monoclinic Ba3YPd4 [#11]
functional: r2SCAN
shear modulus: 16 GPa
elastic modulus (E): 41 GPa

orthorhombic CsCu2VTe4 [#28]
functional: HSE06
theoretical lowest direct bandgap: 1.46 eV
theoretical band-gap energy (incl. SOC): 1.05 eV

monoclinic Rh5AgSn2 [#12]
functional: r2SCAN
mean atomic volume: 15.6 Å³ per atom

monoclinic ScHf4Ir2Cu3Sn5 [#5]
functional: r2SCAN
shear modulus: 71 GPa
elastic modulus (E): 178 GPa

trigonal GeSi11C12 [#156]
functional: HSE06
theoretical band gap: 2.25 eV

orthorhombic Co2WN3 [#44]
functional: r2SCAN
mean atomic volume: 11.3 Å³ per atom

CaPdO2 [P4/mmm]
functional: HSE06
theoretical band gap: 0.00 eV

cubic Lu6Nb2C7 [#225]
functional: r2SCAN
shear modulus: 125 GPa
elastic modulus (E): 299 GPa

triclinic Na3SbO [#1], H interstitial defect
functional: the study of a defect (r2SCAN, against HSE06's band edges)
defect formation energy at mid-gap under the most favorable growth conditions: 0.98 eV

BaBeO2 [R-3c]
functional: HSE06
theoretical band gap: 5.23 eV

triclinic PdIn14Ge6S28 [#2], (100) face
functional: r2SCAN
surface energy: 0.28 J m⁻²

cubic CuAl4Ge4P7 [#216]
functional: r2SCAN+rVV10
formation enthalpy: -0.33 eV atom⁻¹

triclinic Ca3N2 [#2]
functional: r2SCAN
shear modulus: 23 GPa
elastic modulus (E): 60 GPa

rhombohedral GaAl3Te5 [#155]
functional: the study of doping limits (r2SCAN+rVV10, against HSE06's band edges)
EF − EV at the p-type doping limit: 0.34 eV
n-type pinning energy below the CBM: 1.26 eV
lower of the n-type and p-type doping limits: 0.34 eV

tetragonal Ba2CaZrH2O4 [#127]
functional: HSEsol
theoretical band gap: 4.07 eV

tetragonal ScFe4Co3 [#123], (111) face
functional: r2SCAN
electron work function: 4.09 eV

trigonal Sr5Ta4O15 [#164]
functional: r2SCAN+rVV10
shear modulus: 68 GPa
elastic modulus (E): 177 GPa

orthorhombic Ni3Ge3V2O12 [#24]
functional: r2SCAN+U
formation enthalpy: -1.87 eV atom⁻¹

monoclinic Li12Mg3Hf2Zr7N18 [#12], (111) face
functional: r2SCAN
surface energy: 1.95 J m⁻²

cubic Eu2RuH6 [#225]
functional: r2SCAN+rVV10
largest local moment: 6.75 Bohr magnetons
saturation magnetization: 1.60 T
energy of the lowest non-ferromagnetic order relative to the ferromagnetic state: 15 meV per magnetic atom

Cs5As3O10 [C2/c]
functional: r2SCAN+rVV10
B0: 29 GPa

Ca5Bi2Se2 [C2/m]
functional: r2SCAN+rVV10
mean atomic volume: 33.7 Å³ per atom

tetragonal ScTe [#132]
functional: r2SCAN+rVV10
net magnetization: 0.00 μB/atom

α-Sr2V2O7 [#2]
functional: r2SCAN
self-trapped hole level depth: 1.69 eV
self-trapping energy of the hole polaron: 0.74 eV
O-centered hole polaron level depth: 1.69 eV

orthorhombic BaLa7As6TeS [#47]
functional: r2SCAN+rVV10
net magnetization: 0.00 μB/atom

trigonal K2HgAs6O15 [#143]
functional: r2SCAN+rVV10
mean atomic volume: 13.1 Å³ per atom

Mg9NiAu6 [Pm-3m]
functional: r2SCAN
mean atomic volume: 17.4 Å³ per atom

ScTiN2 [I41/amd]
functional: r2SCAN
B0: 252 GPa

tetragonal La5RhS4 [#87]
functional: r2SCAN
shear modulus: 31 GPa
elastic modulus (E): 82 GPa

tetragonal LaOs2B2 [#139], (001) face
functional: r2SCAN+rVV10
electron work function: 1.66 eV

orthorhombic MgNi2H3 [#64], (001) face
functional: r2SCAN
molecular H2 adsorption energy (DFT, r2SCAN): -0.26 eV

orthorhombic SrHPO4 [#19]
functional: HSE06
theoretical lowest direct bandgap: 7.09 eV
mass per unit volume: 3.59 g/cm³
energy above the lowest-energy combination of other phases: 33 meV/atom
lab value: SrHPO4 (phase not stated): density = 3.544 g/cm³ (288 K)